DFT results

A (010)-oriented surface of Co-Ga-Al compound CoGaAl2 (space group Cmcm, orthorhombic) (outermost layer Ga, subsurface 2 Al) was studied in r2SCAN meta-GGA, where its electron work function equals 4.55 eV.
Within r2SCAN with HSE06 band edges, a substitutional Cl impurity at the O site (Cl(O)) in GeTa2O6 (space group Cc, monoclinic) (Wyckoff position 4a (0.42, 0.42, 0.08)) is found to have an ε(+1/0) − Ev of 2.72 eV, an Ec − ε(+1/0) of 0.58 eV, an ε(0/−1) − Ev of 2.82 eV and an Ec − ε(0/−1) of 0.48 eV.